Simulation summary

At the LDA level, Br4Cl2Cs5Rb (C2/m, monoclinic) (remark: doubtful: it includes the strain energy of another functional's geometry) shows a mixing energy relative to Cs3ClBr2 and Rb3ClBr2 in the Immm structure of 3.670 meV/atom.